[r2SCAN+SOC] ordered Ta₁.₅Nb₀.₅Ru in P1̄, triclinic (remark: doubtful: it includes the strain energy of another functional's geometry): relative energy vs. Amm2 ordering = -1.414 meV/atom
[MACE-MPA-0 (machine-learned potential)] WMoRu₅Ir in C2, monoclinic: relative energy vs. Amm2 ordering = 1.778 meV/atom
[PET-OMat-S (machine-learned potential)] Ta2V2CrRh in P2/m: relative energy vs. Amm2 ordering = 41.29 meV/atom
[HSE12s] HfZr₂Pt₂NiAl₃ in Cm, monoclinic (remark: doubtful: it includes the strain energy of another functional's geometry): relative energy vs. Amm2 ordering = -13.81 meV/atom